Within r2SCAN+rVV10//rev-vdW-DF2, the MoSi₂(112) surface reaction CO₂* → CO* + O* (tetragonal structure, Si-terminated slab, 12.1 at./nm² of preadsorbed O) (1.24 nm² cell) (remark: not checked against measurements; the surface itself rearranges; the layer rearranges into a higher form than its reference, and a lower one may exist; the layer has a lower arrangement that the search missed; may include a further rebuilding of the surface) is found to have a reaction energy (each species adsorbed separately) of -0.47 eV. Within r2SCAN on r2SCAN+rVV10 geometries, the reaction Si-Si + H2S → Si-SH + H-Si of one molecule with one Si-Si bond in a-Si:H with 10 at.% H (H₁₂Si₁₀₈ model) (at one 2.36 Å bond picked as typical, with the attacked Si bonded to 4 Si, and the leaving Si to 4 Si at angles of 88°, 102° and 111° to the bond) (remark: the same calculation in r2SCAN+rVV10 missed its lab check on reaction energies; a learned potential made the glass; other bonds change too; some cells of the glass have a lower form) is found to have a reaction energy (from the free gas and the empty glass, negative if favourable) of 2.18 eV.